First-principles data

GGA-PBEsol run on MgGa3 (Pm-3m), (111) slab, 7.2 Å film finished: γ_surf = 0.65 J m⁻²
SevenNet-l3i5 (machine-learned potential) run on D1a WNi4, (101) slab, 9.0 Å film finished: γ_surf = 2.75 J m⁻²
GGA-PBEsol run on Nb4W3, (0001) slab, about 13 Å thick ({111} on the underlying cubic axes) finished: electron work function = 4.25 eV
GGA-PBEsol run on Pd7Au5 (C2/m), (100) slab, 12.8 Å film finished: calculated band gap E_g = 0.00 eV
MS1 run on BaPt2Al2 (P4/nmm), (100) slab, 6.6 Å film finished: electron work function = 3.35 eV
r²SCAN run on CaMgCu (P4/nmm), neutral C interstitial defect, 48-atom cell, from the pure elements finished: formation enthalpy = 1.17 eV
rev-vdW-DF2 run on Te4O9 (R-3), Mg-for-Te substitution (6-fold site), 1 in 8 (remark: doubtful: the moment doesn't fit the electron count, so bands are partly filled on this k-mesh) finished: total magnetization of the cell = 2.658 μ_B, maximum atom-resolved spin moment = 0.224 μ_B
HSE run on YCuSTe (P21/c), (010) surface, 7.4 Å film finished: calculated band gap E_g = 1.46 eV